| Formula | Symmetry | Case | Method | Cell volume per atom [Å³ per atom] |
|---|---|---|---|---|
| hexagonal B4 Y1 Zr1 | P6/mmm, #191 | (2+2) SL | HSE12s | 11 |
| trigonal S1 Sc2 | P-3m1, #164 | - | TM | 20 |